DFT results

Sr3Ca5N4Se in Cm was studied in r²SCAN+D3(BJ)-ATM (remark: doubtful: the cell and its end members may not have kept one structure), where its energy of mixing from Ca8N4Se and Sr8N4Se in the F-43m structure equals -15.90 meV/atom.
Sr6Ca2N4Se in R3m was studied in WC (remark: doubtful: it includes the strain energy of another functional's geometry), where its energy of mixing from Ca8N4Se and Sr8N4Se in the F-43m structure equals -2.520 meV/atom.
Sr5Ca3N4Se in Cm was studied in GGA-PBEsol (remark: doubtful: the cell and its end members may not have kept one structure), where its energy of mixing from Ca8N4Se and Sr8N4Se in the F-43m structure equals -17.61 meV/atom.